DFT results

Crystal & Space group & System & Functional & Phonon-limited resistivity at 300 K along the best direction in r2SCAN, with any correction for spin-orbit coupling [μΩ cm] & Ratio of the highest to the lowest resistivity by direction in r2SCAN, with any correction for spin-orbit coupling & Phonon-limited resistivity at 77 K by Ziman's formula in r2SCAN, with any correction for spin-orbit coupling [μΩ cm] & Rise of the phonon-limited resistivity with temperature at 300 K [% per K] & Drude lifetime of the electrons at 300 K in r2SCAN, with any correction for spin-orbit coupling [fs] & Plasma energy in r2SCAN, with any correction for spin-orbit coupling [eV] \\
\hline
Sc2AsSe & R-3m & spin-orbit: if heavy & r²SCAN & 17.68 & 1.25 & 2.24 & 0.377 & 12.4 & 4.57 \\